SOGGA11 predicts that Al2GaV3Zn6 (C2/m) (under biaxial strain of -1.5% in the (001) plane) has a theoretical band gap of 0.00 eV.
hybrid DFT (HSE06) gives Ti2In (Cmcm) (-1.5% biaxial strain in the (001) plane) a theoretical band gap of 0.00 eV.